First-principles data

Within LDA, rutile WO2 is found to have a density of electronic states g(E) within roughly 0.2 eV on either side of the Fermi level of 0.253 states/eV per atom.
Within r2SCAN, AuRuC2O6 (space group R-3, no. 148) is found to have a density of electronic states g(E) within roughly 0.2 eV on either side of the Fermi level of 0.266 states/eV per atom, a spin polarisation near the Fermi level of -95.01 % and a largest atomic spin magnetic moment of 0.722 μ_B.
Within rSCAN, NbSnS2 (space group P63/mmc, no. 194) (remark: doubtful) is found to have a density of electronic states g(E) within roughly 0.2 eV on either side of the Fermi level of 0.342 states/eV per atom.
Within revPBE, Cu2ZrBi2 (space group P-3m1, no. 164) is found to have a density of electronic states g(E) within roughly 0.2 eV on either side of the Fermi level of 0.415 states/eV per atom.
Within rSCAN, WTaSb2 (space group P-6m2, no. 187) is found to have a density of electronic states g(E) within roughly 0.2 eV on either side of the Fermi level of 0.652 states/eV per atom and a ⟨vF⟩ of 3.676 10⁵ m/s.
hcp Ru (space group P63/mmc, no. 194) (+2.25% biaxial strain in the (10-10) plane) was studied in r2SCAN, where its density of electronic states g(E) within roughly 0.2 eV on either side of the Fermi level equals 0.833 states/eV per atom, its ⟨vF⟩ equals 6.391 10⁵ m/s, its energy difference ΔE with respect to the unstrained lattice equals 28.60 meV atom⁻¹ and its ⟨σ∥⟩ (tension positive) equals 14.45 GPa.
Within PBE, CaF2-type NiSi2 is found to have a density of electronic states g(E) within roughly 0.2 eV on either side of the Fermi level of 0.295 states/eV per atom and a ⟨vF⟩ of 6.650 10⁵ m/s.
HfZr4C2N3 (space group R-3m, no. 166) (+1.2% uniaxial strain along [0001]) was studied in r2SCAN+rVV10, where its density of electronic states g(E) within roughly 0.2 eV on either side of the Fermi level equals 0.238 states/eV per atom.